[DFT-r2SCAN] RuTaAs [No. 187]: DOS at E_F with SOC = 0.21 per eV per atom
[DFT-r2SCAN] NaLuC2O6 [No. 15]: heat of formation = -2.25 eV/atom
[r2SCAN+rVV10] C11H8BrN3O [P-1]: Bader partial charge averaged over C sites = 0.37 e, Bader partial charge averaged over H sites = 0.14 e, Bader partial charge averaged over O sites = -1.22 e, Bader partial charge averaged over N sites = -1.30 e, Bader partial charge averaged over Br sites = -0.07 e
[DFT-r2SCAN] pyrite-type CdS2: C11 = 99.0 GPa, C12 = 50.9 GPa, C44 = 28.1 GPa
[DFT-HSE06] RhMgAc2O6 [No. 14]: calculated minimum vertical gap between the valence and conduction bands = 1.51 eV
[r2SCAN+U] KRaUO4 [I4mm]: abs(m_spin) on U (SOC) = 0.81 μB
[DFT-r2SCAN] Hf [Im-3m]: Hf 5d PDOS at E_F (states/eV/Hf atom) = 1.55
[DFT-r2SCAN] Nb13W3 [Amm2]: NN W–W separation = 2.77 angstrom, minimum Nb–W interatomic distance = 2.80 angstrom
[r2SCAN+U+rVV10] VTiI6 [No. 162]: splitting between the top valence band and the next same-spin band = 0.00 eV
[DFT-r2SCAN] Cr8Ga3CuSe16 [No. 115]: principal component of the electric field gradient at the copper site = 0.15 ×10²¹ V/m², (V_xx − V_yy)/V_zz at the Cu site = 0.00, absolute value of eQV_zz/h at the copper nucleus = 0.774 MHz, max. NQR freq. (Cu) = 0.387 MHz
[DFT-r2SCAN] Ir2HgO6 [No. 12]: splitting between the top valence band and the next same-spin band = 0.07 eV
[DFT-HSE06] SrNF [No. 12]: largest magnitude of the magnetisation integrated over one N-centred atomic sphere = 0.30 μB
[DFT-r2SCAN] AuP2O6 [C2/c]: Bader partial charge averaged over Au sites = 1.12 e, Bader partial charge averaged over P sites = 3.87 e, Bader partial charge averaged over O sites = -1.48 e
[DFT-r2SCAN] Al7Sr [No. 225]: atomic volume = 19.1 Å3/atom
[DFT-r2SCAN] IrLaAs [No. 109]: plasma frequency ω_p = 3.04 eV, rms Fermi velocity ⟨v_F²⟩^(1/2) = 3.95 ×10⁵ m/s, interconnect figure of merit ρλ = 21.8 ×10⁻¹⁶ Ω m², lowest plasma frequency ω_p = 2.64 eV, plasma frequency along the direction where it is highest = 3.23 eV, figure of merit ρλ along the optimal transport axis = 19.4 ×10⁻¹⁶ Ω m²
[DFT-r2SCAN] Zn2In2Se5 [R3m]: r2SCAN E_g w/o SOC = 0.16 eV